r2SCAN+rVV10 gives Sr3In2P4 [C2/c] a B/G of 1.76, a longitudinal wave velocity of 4.62 km s⁻¹, a transverse elastic wave velocity v_t of 2.63 km s⁻¹, a Debye sound velocity v_D of 2.92 km s⁻¹, a T_D of 290 K and a κ_min of 0.61 W/m·K.
r2SCAN predicts that trigonal Al₄Fe₃Mn₂ [P3̄m1, #164] has a crystallographic density D_x of 5.44 g cm⁻³.